1. clinopyroxene CaMgGe₂O₆, (010) face, terminated by MgO₂ over CaO₂: r2SCAN scalar surface stress ½ Tr f (positive if tensile) 0.8 N/m
2. Pr₂Ni₂Cd (P4/mbm, tetragonal), (201) face, terminated by Ni over Pr: r2SCAN scalar surface stress ½ Tr f (positive if tensile) 0.7 N/m